Computed values

At the HSE06 hybrid DFT level, LaPdPb in P-62m, hexagonal shows a computed Eg of 0.0 eV.
According to GGA-PBEsol, a (001) film of Fe2Pd8Au (about 12 Å thick (on the ordered crystal's own axes), with Pt for the outermost Pd) has a net spin moment of 0.8 μB per atom.
At the v2-sregTM level, the (110) LaRhAl2 surface in Cmcm, orthorhombic (11.8 Å thick film) shows a near-Fermi-level density of states (DOS, window half-width ≈ 0.2 eV) of 0.742 states/eV per atom.
At the GGA-PBEsol level, Hg at the Ga position in Co3GaAl2 in P4/mmm, tetragonal (1 out of 4) shows a near-Fermi-level density of states (DOS, window half-width ≈ 0.4 eV) of 0.535 states/eV per atom.